First-principles data

formula & case & theory & remark & log10 of the rate constant (s⁻¹) for reaction from the adsorbed state at 100 °C & log10 of the rate constant (s⁻¹) for reaction from the adsorbed state at 200 °C & log10 of the rate constant (s⁻¹) for reaction from the adsorbed state at 300 °C & log10 of the rate constant (s⁻¹) for reaction from the adsorbed state at 400 °C \\
\hline
α-cristobalite SiO₂(101) at a hydroxyl coverage of 4.9 nm⁻² (one OH per silanol Si) & reaction O-SiH2I* + OH → O-SiHI* + H2O (hydrogen abstraction by a radical; following O-H* + SiH2I2 → O-SiH2I* + HI; the grafted Si is bonded to one O of the surface), periodic cell with a 1.63 nm² cross section & transition-state theory on rev-vdW-DF2//r2SCAN+rVV10 & not checked against measurements; a lower path may exist; depends by tenths of an eV on whether the radical is hydrogen-bonded; depends on whether the radical takes a hydrogen bond; the saddle may be that of another motion & 10.5 & 11.1 & 11.5 & 11.8 \\